{"compound": "NiAl (nickel monoaluminide)", "space_group": "Pm-3m, cubic", "system": "vacancy-mediated migration of Zn, on Ni's site, paired with a vacancy of Ni", "method": "optB86b-vdW on r²SCAN geometries", "remark": "not checked against measurements; an upper bound; activation energies built on it missed their lab check", "migration barrier (in all three dimensions) [eV]": 2.56, "top of the highest hop in which the guest moves (above the lowest guest-vacancy pair) [eV]": 1.28}